Ti4CSb2 [I4/mmm, tetragonal], (001) facet, 21.0 Å film / MS-PBEl / N(E) within ~0.2 eV of E_F: 0.879 states/eV per atom